DFT results

Formula & Case & Functional & Remark & log10 of the uptake selectivity for Cu(111) over SiO₂ (ratio of rates) at 150 °C & log10 of the uptake selectivity for Cu(111) over SiO₂ (ratio of rates) at 250 °C \\
\hline
Cu(111) (clean) vs. a-SiO₂ (4.1 OH nm⁻²) & initial uptake of tetrakis(tert-butoxo)hafnium after the inhibitor (dimethylamino)trimethylsilane (100 Pa; a layer with a one-molecule gap in each cell wherever it stays), precursor at 10 Pa & transition-state theory on r²SCAN+rVV10 (no better than guessing on published processes) & this method missed its lab check on sticking probabilities; first steps on ideal surfaces, not a film's selectivity; one patch of a glass that a learned potential made; the slab has a lower form; this approach missed its lab check on selectivity; uptake on SiO2 may be too high & 6.8 & 6.5 \\